Calculated properties

formula & space group & functional & calculated bandgap [eV] \\
\hline
silver dithionate & C2/m & DFT-PBEsol & 0.0 \\